Formula	Symmetry	System	Method	Remark	Result
Ta₂Ti₃NbW₈Cr₂	Pm	-	HSE	-	density of states within about 0.4 eV of the Fermi energy 0.748 states/eV per atom
W₂Mo	C2/m	Mn substituting for W (next to 6 Mo and 2 W), 1 in every 16 substituted	r²SCAN	-	density of states within about 0.4 eV of the Fermi energy 0.487 states/eV per atom; degree of spin polarisation around E_F 9.25 %; net μ_spin per cell 2.502 Bohr magnetons; maximum local spin moment 3.354 Bohr magnetons
SrAuP	I41md	-	r2SCAN+D3(BJ)	-	ΔE_f -1.01 eV/atom
NbWO₄	I4₁md	-	HSE	-	density of states within about 0.4 eV of the Fermi energy 0.264 states/eV per atom
Ga₃AlP₂As₂	Amm2	neutral O interstitial, 32-atom cell, μ_i = μ_i(pure element)	HSE	doubtful: it includes the strain energy of another functional's geometry	ΔE_f -1.81 eV
FeCo₃Pt₄	I4/mmm	Mn substituting for Co (next to 4 Co and 8 Pt), 1 in every 12 substituted	r²SCAN	-	density of states within about 0.4 eV of the Fermi energy 0.600 states/eV per atom; degree of spin polarisation around E_F -48.77 %; net μ_spin per cell 44.68 Bohr magnetons; maximum local spin moment 3.825 Bohr magnetons
YHf₅In₈	P4/mbm	two solute atoms far from each other	GGA-PBEsol	doubtful: the result may have an error that comes from the set-up or the analysis	energy change ΔE on forming the pair from isolated defects 0.007 eV
PdNiAuIn₂	P3m1	-	r²SCAN	-	density of states within about 0.4 eV of the Fermi energy 0.439 states/eV per atom
Ba₂Ag	I4/mmm	-	MACE-MPA-0 (machine-learned potential)	-	lowest optical-branch frequency at the BZ center (negative for an imaginary mode) 45.27 cm-1
RbHS	R3m	neutral vacant Rb site, 36-site supercell	HSE	doubtful	net μ_spin per cell 1 Bohr magnetons
PdSbF₆	Fm-3m	-	GGA-PBEsol	-	lowest optical-branch frequency at the BZ center (negative for an imaginary mode) 39.54 cm-1
LaLuB₄C₄	P4/m	-	PET-OMat-S (machine-learned potential)	-	v_t (polycrystal) 4.162 km s⁻¹; Debye temperature Θ_D from the average sound velocity 623.0 K